## monoclinic ordered Mg0.5Zn0.5O (Cm), -1.5% uniaxial strain along [100]
PET-OMAD-S (machine-learned potential) results
strain energy: 0.917 meV per atom
uniaxial stress (+ tensile, − compressive): -1.628 GPa

## monoclinic Pt2Ni3Cu5 (C2/m), +3% uniaxial strain along [100]
PET-OMat-S (machine-learned potential) results
strain energy: 6.968 meV per atom
uniaxial stress (+ tensile, − compressive): 5.938 GPa

## monoclinic Bi3V3N8 (Pm), -2.4% uniaxial strain along [100]
DFT (PBE) results
strain energy: 1.950 meV per atom
uniaxial stress (+ tensile, − compressive): -1.564 GPa

## orthorhombic ordered CsAuBr1.5Cl1.5 (Fmm2), -1.2% biaxial strain in the (100) plane
DFT (PBE) results
remark: doubtful
strain energy: 0.853 meV per atom